Computed values

* free-standing (011) slab of monoclinic (P21/c) HfO2 with 3 cation layers, unpassivated: r2SCAN+rVV10 (remark: not checked against measurements) mean cation Bader charge in cation layer 1 (counted from the face with the higher vacuum level) 2.59 e, mean cation Bader charge in cation layer 2 (counted from the face with the higher vacuum level) 2.61 e, mean cation Bader charge in cation layer 3 (counted from the face with the higher vacuum level) 2.56 e
* free-standing (-101) slab of monoclinic (P21/c) ZrO2 with 8 cation layers, O → 2 F substitution, 2 per 35 Å² on each side: r2SCAN+rVV10 (remark: the same calculation in HSE06 missed its lab check; the k-mesh can miss a band edge) ionisation energy (from the bulk band edge, mean of both faces) 8.55 eV